Simulation summary

Calculations on NaC4PO3 in Aem2 with r2SCAN+rVV10 yield a density of 2.33 g/cm3, a decomposition energy (negative if stable) of 133 meV/atom, a cohesion energy of 6.12 eV atom⁻¹ and a DOS at the Fermi level of 0.00 per eV per atom.
With DFT-r2SCAN, we obtain for cubic Gd$_{3}$In in Pm-3m, #221 a density of 8.34 g/cm3, a decomposition energy (negative if stable) of -18 meV/atom, a cohesion energy of 4.00 eV atom⁻¹ and a DOS at the Fermi level of 0.73 per eV per atom.
With DFT-r2SCAN, we obtain for tetragonal CsLaNb$_{2}$O$_{7}$ in P4/mmm, #123 a density of 5.47 g/cm3, a decomposition energy (negative if stable) of 10 meV/atom and a cohesion energy of 6.50 eV atom⁻¹.
Calculations on rhombohedral HgSn$_{3}$ in R-3m, #166 with r2SCAN+rVV10 yield a density of 8.78 g/cm3, a decomposition energy (negative if stable) of 126 meV/atom, a cohesion energy of 2.66 eV atom⁻¹ and a DOS at the Fermi level of 0.48 per eV per atom.
With DFT-r2SCAN, we obtain for Pd3Tl2TeS in R3m a density of 9.72 g/cm3, a decomposition energy (negative if stable) of 24 meV/atom, a cohesion energy of 3.46 eV atom⁻¹ and a DOS at the Fermi level of 0.49 per eV per atom.
With DFT-r2SCAN, we obtain for orthorhombic Ac$_{2}$Ni$_{2}$Sn in Immm, #71 a density of 9.38 g/cm3, a decomposition energy (negative if stable) of 86 meV/atom, a cohesion energy of 4.34 eV atom⁻¹ and a DOS at the Fermi level of 0.54 per eV per atom.
Calculations on orthorhombic F$_{7}$YZr in Cmcm, #63 with DFT-r2SCAN yield a density of 3.30 g/cm3, a decomposition energy (negative if stable) of 59 meV/atom and a cohesion energy of 5.95 eV atom⁻¹.
With r2SCAN+rVV10, we obtain for rhombohedral ScSe$_{2}$Tl in R-3m, #166 a density of 6.59 g/cm3, a decomposition energy (negative if stable) of -45 meV/atom and a cohesion energy of 4.45 eV atom⁻¹.